Calculated properties

Au<sub>3</sub>Ag<sub>2</sub>In<sub>2</sub>Sn<sub>2</sub> (Imm2, #44), -2.25% isotropic strain within the (100) plane by PBE → longest Au bond length in the first coordination shell 2.914 Å, strain component in the direction normal to (100) 3.060 %
AuInSn (Amm2, #38), -2% uniaxial deformation along [001] by r2SCAN → longest Au bond length in the first coordination shell 2.901 Å, strain averaged over the two transverse directions 0.816 %
Au<sub>2</sub>P<sub>3</sub> (C2/m, #12), at 3 gigapascals by PBE → longest Au bond length in the first coordination shell 2.343 Å, relative volume change -3.463 %
CuIn<sub>4</sub>AuSn<sub>4</sub> (C2, #5), +0.75% isotropic strain within the (001) plane by PBEsol → longest Au bond length in the first coordination shell 2.909 Å, strain component in the direction normal to (001) -0.647 %
Au<sub>4</sub>O<sub>3</sub>S<sub>3</sub> (C2, #5), +2% isotropic strain within the (001) plane by LDA → longest Au bond length in the first coordination shell 2.349 Å, strain component in the direction normal to (001) -1.667 %
K4AgAuBi2 (C2/m), -0.5% biaxial strain in the (100) plane by r2SCAN → longest Au bond length in the first coordination shell 2.763 Å, strain component in the direction normal to (100) 0.429 %
ZrMnAu (C2/m), -2% biaxial strain in the (010) plane by PBEsol → longest Au bond length in the first coordination shell 3.137 Å, strain component in the direction normal to (010) 3.493 %
AuCu5Sn6 (C2/m), +0.5% uniaxial strain along [100] by PBEsol → longest Au bond length in the first coordination shell 2.810 Å, strain averaged over the two transverse directions -0.176 %
AuAg<sub>2</sub>CuIn<sub>12</sub> (Pmm2, #25) by r2SCAN → longest Au bond length in the first coordination shell 2.989 Å
Au<sub>3</sub>PdSn<sub>4</sub> (P2/m, #10), +1% uniaxial deformation along [100] by PBE → longest Au bond length in the first coordination shell 2.975 Å, strain averaged over the two transverse directions -0.331 %
AuCuSn<sub>2</sub> (Pmma, #51) by PBE → longest Au bond length in the first coordination shell 2.955 Å
Au<sub>2</sub>CuSn<sub>3</sub> (Cmc2<sub>1</sub>, #36) by PBE → longest Au bond length in the first coordination shell 3.001 Å